Simulation summary

| Compound | Theory | Remark | Result |
|---|---|---|---|
| isolated Co atom on 2×1-reconstructed Si(100) with each dimer atom capped by one Cl | r²SCAN+rVV10 | this method missed its lab check on barriers; it lies within the top layers, so is no ordinary adatom; the saddle lies beneath the surface; functionals disagree on its spin | lowest hopping diffusion barrier 0.827 eV |
| single S atom adsorbed on Cu(100) | DFT (PBEsol) | the same calculation in r2SCAN+rVV10 missed its lab check on barriers | lowest hopping diffusion barrier 0.988 eV |
| single Bi atom adsorbed on Pt(100) | r²SCAN+rVV10 | this method missed its lab check on barriers | lowest hopping diffusion barrier 1.067 eV |
| isolated silver adatom on the (110) surface of tantalum subjected to 1.5% tensile biaxial strain | RPBE | not checked against measurements | lowest hopping diffusion barrier 0.240 eV |
| single Ni adatom on clean MgO(100) | HSE06//r²SCAN+rVV10 | the same calculation in r2SCAN+rVV10 missed its lab check on barriers; assumes that the spin changes freely along the path | lowest hopping diffusion barrier 0.267 eV |
| a single Ta adatom on Au(111) under 1.5% of biaxial tension | DFT (PBEsol) | not checked against measurements; the adatom is metastable, as it's lower once it enters or rearranges the surface | lowest hopping diffusion barrier 0.165 eV; exchange-mechanism migration barrier of the adatom at the surface 0.227 eV |
| a single O adatom on Rh(111) | RPBE | the same calculation in r2SCAN+rVV10 missed its lab check on barriers | lowest hopping diffusion barrier 0.437 eV |
| single Pb atom adsorbed on Al(100) | r²SCAN+rVV10 | this method missed its lab check on barriers | lowest hopping diffusion barrier 0.543 eV |
| single W adatom on monolayer h-BN under 3% of biaxial tension | HSE06//r²SCAN+rVV10 | the same calculation in r2SCAN+rVV10 missed its lab check on barriers; functionals disagree on its spin | lowest hopping diffusion barrier 0.016 eV |
| single W atom adsorbed on Mg(0001) | RPBE | the same calculation in r2SCAN+rVV10 missed its lab check on barriers; the adatom is metastable, as it's lower once it enters or rearranges the surface | lowest hopping diffusion barrier 0.070 eV |
| isolated aluminum adatom on the (0001) surface of cobalt subjected to 3% tensile biaxial strain | RPBE | not checked against measurements | lowest hopping diffusion barrier 0.034 eV |
| isolated tantalum adatom on the (110) surface of molybdenum subjected to 3% tensile biaxial strain | r²SCAN+rVV10 | not checked against measurements | lowest hopping diffusion barrier 0.577 eV |
| single cobalt adatom on Ru(0001) whose surface layer is a quarter Zr | DFT (PBEsol) | not checked against measurements; the added element's arrangement is assumed | lowest hopping diffusion barrier 1.124 eV |
| single Re atom adsorbed on Hf(0001) | DFT (PBEsol) | the same calculation in r2SCAN+rVV10 missed its lab check on barriers | lowest hopping diffusion barrier 0.351 eV |
| one lead atom adsorbed on a graphene sheet | DFT (PBEsol) | the same calculation in r2SCAN+rVV10 missed its lab check on barriers | lowest hopping diffusion barrier 0.002 eV |
| single Zr_ad on TiN(111) + 1 ML O (adlayer at the next N lattice positions) | rev-vdW-DF2 | the same calculation in r2SCAN+rVV10 missed its lab check on barriers; an idealized termination | lowest hopping diffusion barrier 1.143 eV |
| isolated Si adatom on a 1T-SnS<sub>2</sub> monolayer | r²SCAN+rVV10 in VASP | this method missed its lab check on barriers; may depend on the cell and k-mesh | lowest hopping diffusion barrier 0.325 eV |
| a single Au adatom on Ag(110) | r²SCAN+rVV10 | this method missed its lab check on barriers | lowest hopping diffusion barrier 0.377 eV; hopping barrier in the direction with the second-lowest diffusion barrier 1.132 eV; exchange-mechanism migration barrier of the adatom at the surface 0.276 eV |
| isolated Cr adatom on single-layer MoTe<sub>2</sub> | DFT (PBEsol) | the same calculation in r2SCAN+rVV10 missed its lab check on barriers; a closer site of lower spin may have been missed | lowest hopping diffusion barrier 0.284 eV |
| a single Bi adatom on bare NiAl(110) | RPBE | the same calculation in r2SCAN+rVV10 missed its lab check on barriers | lowest hopping diffusion barrier 0.404 eV; hopping barrier in the direction with the second-lowest diffusion barrier 0.476 eV |
| one Ag adatom on the W(110) surface biaxially compressed by 3% | r²SCAN+rVV10 | not checked against measurements | lowest hopping diffusion barrier 0.204 eV |
| single Pt adatom on clean RuAl(110) | rev-vdW-DF2 | the same calculation in r2SCAN+rVV10 missed its lab check on barriers | lowest hopping diffusion barrier 0.534 eV |
| single Pd atom adsorbed on the pristine β-Mo<sub>2</sub>N(001) surface | r²SCAN+rVV10 | this method missed its lab check on barriers; the slab's magnetism may be an artefact | lowest hopping diffusion barrier 1.311 eV; hopping barrier in the direction with the second-lowest diffusion barrier 1.325 eV |
| isolated Na adatom on single-layer MoSe<sub>2</sub> | r²SCAN+rVV10 | this method missed its lab check on barriers; may depend on the cell and k-mesh | lowest hopping diffusion barrier 0.108 eV |
| single Hf adatom on bare CoSi2(111), ending in a Si-Co-Si trilayer | RPBE | the same calculation in r2SCAN+rVV10 missed its lab check on barriers | lowest hopping diffusion barrier 1.585 eV |
| single Pd atom adsorbed on Zr(0001) | RPBE | the same calculation in r2SCAN+rVV10 missed its lab check on barriers; the program warned about an electronic state; the slab's magnetism may be an artefact | lowest hopping diffusion barrier 0.222 eV |
| single Y atom adsorbed on Ir(100) | RPBE | the same calculation in r2SCAN+rVV10 missed its lab check on barriers | lowest hopping diffusion barrier 0.660 eV |
| isolated Ga adatom on a 1T-PtS<sub>2</sub> monolayer | rev-vdW-DF2 | the same calculation in r2SCAN+rVV10 missed its lab check on barriers | lowest hopping diffusion barrier 0.127 eV |
| single Na adatom on clean AlN(10-10) | r²SCAN+rVV10 | this method missed its lab check on barriers | lowest hopping diffusion barrier 0.041 eV; hopping barrier in the direction with the second-lowest diffusion barrier 0.801 eV |
| a single Bi adatom on bare WC(0001), ending in W | r²SCAN+rVV10 | this method missed its lab check on barriers | lowest hopping diffusion barrier 0.425 eV |
| single C atom adsorbed on Nb(110) | DFT (PBEsol) | the same calculation in r2SCAN+rVV10 missed its lab check on barriers; the adatom is metastable, as it's lower once it enters or rearranges the surface; it may sink or react before it hops | lowest hopping diffusion barrier 1.815 eV |
| one Pt adatom on adsorbate-free wurtzite ZnO(10-10) | rev-vdW-DF2 | the same calculation in r2SCAN+rVV10 missed its lab check on barriers; the adatom is metastable, as it's lower once it enters or rearranges the surface | lowest hopping diffusion barrier 0.432 eV; hopping barrier in the direction with the second-lowest diffusion barrier 1.302 eV |